Calculated properties

r2SCAN+rVV10 gives rhombohedral Ni2BiTe2 (R-3m) an electrons per atom (filled shells, Te 5s) of 1.9, a band centre from the Fermi level (filled shells, Te 5s) of -11.68 eV, an electrons per atom (filled shells, Te 5p) of 4.2 and a band centre from the Fermi level (filled shells, Te 5p) of -3.46 eV.

r²SCAN gives Ag2F3 (C2/c) an electrons per atom (filled shells, Ag 4d) of 9.6, a band centre from the valence band top (filled shells, Ag 4d) of -1.69 eV, an electrons per atom (filled shells, F 2p) of 5.7 and a band centre from the valence band top (filled shells, F 2p) of -3.76 eV.

r²SCAN predicts that MnFe3Co8Ga4 (R-3m) has an electrons per atom (filled shells, Mn 3d) of 5.7, a band centre from the Fermi level (filled shells, Mn 3d) of -2.20 eV, an electrons per atom (filled shells, Fe 3d) of 6.6, a band centre from the Fermi level (filled shells, Fe 3d) of -3.08 eV, an electrons per atom (filled shells, Co 3d) of 7.9 and a band centre from the Fermi level (filled shells, Co 3d) of -1.91 eV.

r²SCAN gives CsPt(HF2)F4 (C2) an electrons per atom (filled shells, F 2p) of 5.6 and a band centre from the valence band top (filled shells, F 2p) of -3.61 eV.

r²SCAN gives orthorhombic Ga2ZnAgMg (Cmcm) an electrons per atom (filled shells, Ag 4d) of 9.8, a band centre from the Fermi level (filled shells, Ag 4d) of -5.38 eV, an electrons per atom (filled shells, Zn 3d) of 9.9, a band centre from the Fermi level (filled shells, Zn 3d) of -7.96 eV, an electrons per atom (filled shells, Ga 4s) of 1.4 and a band centre from the Fermi level (filled shells, Ga 4s) of -6.23 eV.

r²SCAN predicts that Zr4NbTe4 (I4/m) has an electrons per atom (filled shells, Zr 4d) of 3.3, a band centre from the Fermi level (filled shells, Zr 4d) of -2.19 eV, an electrons per atom (filled shells, Nb 4d) of 4.4, a band centre from the Fermi level (filled shells, Nb 4d) of -1.66 eV, an electrons per atom (filled shells, Te 5s) of 1.7 and a band centre from the Fermi level (filled shells, Te 5s) of -12.33 eV.

r2SCAN+rVV10 gives Mo2Te3S (P3m1) an electrons per atom (filled shells, S 3p) of 4.4 and a band centre from the valence band top (filled shells, S 3p) of -4.02 eV.

r2SCAN+U gives MgMn5Ti(PO4)6 (P1) an electrons per atom (filled shells, O 2p) of 5.1 and a band centre from the valence band top (filled shells, O 2p) of -4.01 eV.

r²SCAN predicts that orthorhombic Pd4Mg4La3 (Immm) has an electrons per atom (filled shells, La 5d) of 2.3, a band centre from the Fermi level (filled shells, La 5d) of -2.11 eV, an electrons per atom (filled shells, La 4f) of 0.2, a band centre from the Fermi level (filled shells, La 4f) of -1.85 eV, an electrons per atom (filled shells, Pd 4d) of 9.4 and a band centre from the Fermi level (filled shells, Pd 4d) of -3.29 eV.

r²SCAN gives trigonal Ir2Rh4La9 (P-3c1) an electrons per atom (filled shells, La 5d) of 2.0, a band centre from the Fermi level (filled shells, La 5d) of -2.14 eV, an electrons per atom (filled shells, La 4f) of 0.2, a band centre from the Fermi level (filled shells, La 4f) of -2.15 eV, an electrons per atom (filled shells, Rh 4d) of 8.4 and a band centre from the Fermi level (filled shells, Rh 4d) of -2.54 eV.

r²SCAN gives tetragonal Zn2PtCo (P4/mmm) an electrons per atom (filled shells, Co 3d) of 7.9, a band centre from the Fermi level (filled shells, Co 3d) of -2.43 eV, an electrons per atom (filled shells, Pt 5d) of 9.3, a band centre from the Fermi level (filled shells, Pt 5d) of -3.71 eV, an electrons per atom (filled shells, Zn 3d) of 10 and a band centre from the Fermi level (filled shells, Zn 3d) of -7.58 eV.

r²SCAN gives Am2BN2I (P21/m) an electrons per atom (filled shells, Am 6d) of 1.1, a band centre from the valence band top (filled shells, Am 6d) of -4.73 eV, an electrons per atom (filled shells, Am 5f) of 6.9, a band centre from the valence band top (filled shells, Am 5f) of -0.43 eV, an electrons per atom (filled shells, B 2p) of 1.4 and a band centre from the valence band top (filled shells, B 2p) of -5.61 eV.

r²SCAN gives ScCr2B2 (I4/mmm) an electrons per atom (filled shells, Sc 3d) of 1.8, a band centre from the Fermi level (filled shells, Sc 3d) of -2.72 eV, an electrons per atom (filled shells, Cr 3d) of 5.1, a band centre from the Fermi level (filled shells, Cr 3d) of -2.29 eV, an electrons per atom (filled shells, B 2p) of 2.6 and a band centre from the Fermi level (filled shells, B 2p) of -3.30 eV.

r²SCAN predicts that monoclinic NpCu2Tl2S4 (C2/m) has an electrons per atom (filled shells, Np 5f) of 4.0, a band centre from the valence band top (filled shells, Np 5f) of -1.16 eV, an electrons per atom (filled shells, S 3p) of 4.6 and a band centre from the valence band top (filled shells, S 3p) of -3.32 eV.

r²SCAN predicts that monoclinic Cu3Pd4Ni2 (C2/m) has an electrons per atom (filled shells, Ni 3d) of 8.8, a band centre from the Fermi level (filled shells, Ni 3d) of -1.95 eV, an electrons per atom (filled shells, Pd 4d) of 9.4, a band centre from the Fermi level (filled shells, Pd 4d) of -2.83 eV, an electrons per atom (filled shells, Cu 3d) of 9.8 and a band centre from the Fermi level (filled shells, Cu 3d) of -2.32 eV.

r²SCAN gives orthorhombic Ag2Mg10Ca (Fmmm) an electrons per atom (filled shells, Ag 4d) of 9.9 and a band centre from the Fermi level (filled shells, Ag 4d) of -5.30 eV.

r2SCAN+rVV10 gives triclinic CuY6Br10 (P-1) an electrons per atom (filled shells, Y 4d) of 1.9, a band centre from the Fermi level (filled shells, Y 4d) of -3.28 eV, an electrons per atom (filled shells, Cu 3d) of 9.5, a band centre from the Fermi level (filled shells, Cu 3d) of -4.02 eV, an electrons per atom (filled shells, Br 4p) of 5.4 and a band centre from the Fermi level (filled shells, Br 4p) of -5.58 eV.

r²SCAN gives BaMg2RhZn (P4/mmm) an electrons per atom (filled shells, Ba 5p) of 6.0, a band centre from the Fermi level (filled shells, Ba 5p) of -14.29 eV, an electrons per atom (filled shells, Rh 4d) of 9.1, a band centre from the Fermi level (filled shells, Rh 4d) of -2.24 eV, an electrons per atom (filled shells, Zn 3d) of 10 and a band centre from the Fermi level (filled shells, Zn 3d) of -6.85 eV.

r2SCAN+rVV10 gives triclinic C12H14Cl2O5S (P-1) an electrons per atom (filled shells, C 2p) of 2.7, a band centre from the valence band top (filled shells, C 2p) of -5.40 eV, an electrons per atom (filled shells, H 1s) of 0.6, a band centre from the valence band top (filled shells, H 1s) of -6.10 eV, an electrons per atom (filled shells, O 2p) of 4.7 and a band centre from the valence band top (filled shells, O 2p) of -4.22 eV.

r²SCAN predicts that orthorhombic Au3PtLa2 (Pmm2) has an electrons per atom (filled shells, Au 5d) of 9.6 and a band centre from the Fermi level (filled shells, Au 5d) of -4.76 eV.

r²SCAN predicts that tetragonal Al3Au4ScLa2 (P-4m2) has an electrons per atom (filled shells, Au 5d) of 9.5, a band centre from the Fermi level (filled shells, Au 5d) of -5.33 eV, an electrons per atom (filled shells, Al 3p) of 2.4 and a band centre from the Fermi level (filled shells, Al 3p) of -2.73 eV.

r²SCAN predicts that TaW3Mo4 (Pmmm) has an electrons per atom (filled shells, Ta 5d) of 3.9, a band centre from the Fermi level (filled shells, Ta 5d) of -2.58 eV, an electrons per atom (filled shells, W 5d) of 4.8, a band centre from the Fermi level (filled shells, W 5d) of -2.95 eV, an electrons per atom (filled shells, Mo 4d) of 5.3 and a band centre from the Fermi level (filled shells, Mo 4d) of -2.80 eV.

r²SCAN predicts that ScMoAl (Amm2) has an electrons per atom (filled shells, Sc 3d) of 1.7, a band centre from the Fermi level (filled shells, Sc 3d) of -1.48 eV, an electrons per atom (filled shells, Mo 4d) of 5.5, a band centre from the Fermi level (filled shells, Mo 4d) of -1.99 eV, an electrons per atom (filled shells, Al 3p) of 2.4 and a band centre from the Fermi level (filled shells, Al 3p) of -2.88 eV.

r²SCAN gives CaZn2 (P6/mmm) an electrons per atom (filled shells, Zn 3d) of 10 and a band centre from the Fermi level (filled shells, Zn 3d) of -7.32 eV.